Simulation summary

Au on Si's site next to Ga on Si's site in diamond cubic Si (space group Fd-3m) (charge -1, spin 1/2, about Cs symmetry) was studied in r²SCAN on HSE06 geometries, where its combined contribution of all gold atoms to the net spin magnetisation equals 0.17 electrons, its combined contribution of all gallium atoms to the net spin magnetisation equals 0.01 electrons and its combined contribution of all silicon atoms to the net spin magnetisation equals 0.81 electrons. Within G0W0@ωB97X-D3(BJ)//ωB97X-D3(BJ), gaseous Al(OAc)3 (name: tris(acetato)aluminium) is found to have a negative of the energy of occupied level 1 relative to vacuum, counted from the highest, degenerate levels grouped of 11.5 eV. interstitial nitrogen near the interface between amorphous HfO₂ and the underlying amorphous InGaZn₄O₇ (0.6 Å into the amorphous HfO2 from interface 2, bonded to 3 O at charge +5, bonded to 1 Hf + 1 In + 1 O + 1 Zn at charge -1) was studied in HSE06 (remark: one site in one model; includes a wider rearrangement of the stack; not converged with the cell's size; its depth differs with its charge; this method missed its lab check), where its defect effective U parameter centered on charge state +4 equals 0.24 eV, its defect effective U parameter centered on charge state +3 equals 0.67 eV and its defect effective U parameter centered on charge state +2 equals 0.39 eV. Within transition-state theory on rev-vdW-DF2//r²SCAN+rVV10, the etch step PF3(g) → F (on 2 Hf) + PF2 (on 1 Hf and 1 O), with the surface's Hf-O parted (PF3 breaking its P-F bond) on bare monoclinic HfO2(001) (1.06 nm² cell) (remark: not checked against measurements; the surface is metastable, as it has a lower form) is found to have a log10 of the rate of passing over the activation barrier in s⁻¹ per available site, gas reactant at 1 Torr, 600 °C of 4.0, a log10 of the kinetic constant in s⁻¹ for the adsorbed molecule passing over the barrier at 25 °C of 11.1, a log10 of the kinetic constant in s⁻¹ for the adsorbed molecule passing over the barrier at 250 °C of 11.6 and a log10 of the kinetic constant in s⁻¹ for the adsorbed molecule passing over the barrier at 600 °C of 11.8.